First-principles data

[PBEsol+D3(BJ)] Au3CuS2 (I41/amd) (remark: doubtful: it includes the strain energy of another functional's geometry): E_form = 0.05 eV atom⁻¹
[r²SCAN+rVV10] HgMoF6 (Fm-3m): threshold energy for strong absorption (10 per micrometer) = 4.615 eV, reflectivity R(λ = 589 nm) = 4.381 %, optical constant n at 589 nm = 1.529, imaginary part of the refractive index at 589 nm = 0.000, optical constant n at 193 nm = 1.155, imaginary part of the refractive index at 193 nm = 0.588